compound & symmetry & case & experimental value & functional & remark & surface energy [J/m2] \\
\hline
(11-20) AlInPSb surface & P3m1, no. 156 & 4.3 Å thick film & - & PBE & - & 0.26 \\
(101) CuO surface & P4$_2$/mmc, no. 131 & 10.3 Å thick film & - & PET-MAD-S 1.6 (machine-learned potential) & - & 0.81 \\
(110) MnFe surface & Pm-3m, no. 221 & 5.9 Å thick film & - & r2SCAN & - & 2.13 \\
(11-20) TiSiC$_2$ surface & P6$_3$mc, no. 186 & 8.1 Å thick film & - & PET-OMat-S+D3(BJ) (machine-learned potential) & - & 2.26 \\
(001) ZnSrO$_2$ surface & Pnma, no. 62 & 16.9 Å thick film & - & rigid-ion Morse (force field) & - & 1.15 \\
(001) AlPd surface & P2$_1$3, no. 198 & 7.4 Å thick film & - & PBEsol & doubtful: it includes the strain energy of another functional's geometry & 1.61 \\
(100) SrHBr surface & P4/nmm, no. 129 & 10.5 Å thick film & - & PBEsol & - & 0.51 \\
(11-20) RuMo surface & P-6m2, no. 187 & 6.8 Å thick film & - & PET-OMAD-S (machine-learned potential) & - & 2.90 \\
(110) AlSb surface & - & 6.6 Å thick film & - & r2SCAN & - & 0.69 \\
(100) WHf surface & Cmmm, no. 65 & 11.7 Å thick film & - & r2SCAN & doubtful: it includes the strain energy of another functional's geometry & 2.41 \\
(0001) AuMg$_3$ surface & P-3c1, no. 165 & 12.9 Å thick film & - & PET-OMat-S (machine-learned potential) & - & 0.78 \\
(100) NiPtSi$_2$ surface & Pmn2$_1$, no. 31 & 3.5 Å thick film & - & rVV10 & doubtful: it includes the strain energy of another functional's geometry & 1.70 \\
(010) BiScLi$_2$S$_4$ surface & C2/m, no. 12 & 5.7 Å thick film & - & PBE & - & 0.76 \\
(001) TiB surface & Pnma, no. 62 & 6.8 Å thick film & - & PBE & doubtful: it includes the strain energy of another functional's geometry & 3.28 \\
(110) CsCl-type RbCl surface & - & 8.2 Å thick film & - & PET-OMat-S+D3(BJ) (machine-learned potential) & - & 0.29 \\
(110) chalcopyrite CdGeAs$_2$ surface & - & 8.6 Å thick film & - & SCAN & doubtful: it includes the strain energy of another functional's geometry & 0.58 \\
LaY & R-3m & (10-10) surface, 6.4 Å film & - & PET-OMat-S (machine-learned potential) & - & 0.77 \\
(111) Pt$_3$Pd surface & Pm-3m, no. 221 & 6.9 Å thick film & - & LDA (VWN) & doubtful: it includes the strain energy of another functional's geometry & 2.17 \\
Hg2AsI & R3m & (11-20) surface, 4.4 Å film & - & PET-OMAD-S (machine-learned potential) & - & 0.07 \\
CoNiGeSi & Pmm2 & (110) surface, 8.9 Å film & - & PBEsol & doubtful: the cells may differ in a second way, such as a distortion that only some of them made, so their differences needn't come from the stated change & 1.27 \\
(11-20) ordered Ga$_{0.5}$Al$_{0.5}$N surface & R3m, no. 160 & 4.7 Å thick film & - & PET-MAD-S 1.6 (machine-learned potential) & - & 2.30 \\
stishovite (SiO2) & P42/mnm & (110) surface, 12.0 Å film & SiO2 (phase not stated): mean surface energy = 0.2577 J/m² (powder, filler surface in air, sum of dispersion and polar components, gravimetric wetting measurement) & rigid-ion Morse (force field) & - & 1.82 \\
h-MgO & P63/mmc & (10-10) surface, 18.3 Å film & MgO (Fm-3m): mean surface energy = 1 J/m² (298 K) & PBEsol & doubtful: it includes the strain energy of another functional's geometry & 1.15 \\
(100) β-Sn surface & - & 14.8 Å thick film & Sn (I41/amd): mean surface energy = 0.685 J/m² (at the melting point) & LDA & doubtful: it includes the strain energy of another functional's geometry & 0.61 \\